First-principles data

1. Mg5CdHg2Se8 (Cm, #8): PET-OMAD-S (machine-learned potential) energy of mixing from Cd3HgSe4 and Mg3HgSe4 in the R3m structure 0.907 meV/atom